Calculated properties

compound & symmetry & functional & remark & result \\
\hline
orthorhombic Sb2S3(101)/orthorhombic Sb2Se3(101), fit 2 & - & r²SCAN+rVV10 & - & work of separation (WoS) 0.540 J/m^2; shortest nearest-neighbour distance across the interface 3.19 Å; interface dipole 0.248 eV \\
R3m GeTe(11-20) on Fd-3m La2Hf2O7(110) & - & r²SCAN+rVV10 & - & work of separation (WoS) 0.513 J/m^2; shortest nearest-neighbour distance across the interface 1.84 Å; interface dipole 1.12 eV \\
bilayer with ZrNBr on top of MoS2 & - & r²SCAN+rVV10 with HSE06 band edges & this method failed a lab check: barrier for holes & valence band offset ΔE_v (positive if lower in the top layer) 0.750 eV \\
face-centered cubic Au(111)/ferroelectric orthorhombic HfO2(100), fit 4 & - & r²SCAN+rVV10 & this method failed a lab check: work of separation & work of separation (WoS) 0.674 J/m^2 \\
hexagonal BaAgSb(10-10) covered by rhombohedral Ni3Se2(10-11) & - & r²SCAN+rVV10 with HSE06 band edges & this method failed a lab check: a barrier's change between two metals on one substrate & electron barrier height 0.675 eV; hole barrier height -0.320 eV \\
CuAu(101)–fluorite-type PbF2(111) interface & - & r²SCAN+rVV10 & - & interfacial distance 1.98 Å \\
orthorhombic Cu3Ge(001)/trigonal HfSe2(0001), fit 2 & - & r²SCAN+rVV10 & this method failed a lab check: work of separation & work of separation (WoS) 0.486 J/m^2 \\
cubic CdSe(110)/orthorhombic SrH2(011) & - & r²SCAN+rVV10 & - & work of separation (WoS) 1.18 J/m^2; shortest nearest-neighbour distance across the interface 1.88 Å; interface dipole 1.65 eV \\
Ga3LaCa & Cmcm, no. 63 & r2SCAN & - & G 42 GPa; E 101 GPa \\
Ga4V2Sc & I4/mmm, no. 139 & r2SCAN & - & total magnetic moment per atom 0.00 μB per atom \\
trigonal Mg3Sb2(10-11) on top of hexagonal Li3As(10-11) & - & r²SCAN+rVV10 with HSE06 band edges & - & valence band offset ΔE_v (positive if lower in the substrate) 0.558 eV; conduction band offset ΔE_c (positive if lower in the substrate) -0.00616 eV \\
NiGeTeO6 (210) surface & P4_2nm, no. 102 & r²SCAN+U & may be polar & surface formation energy 1.44 J/m^2 \\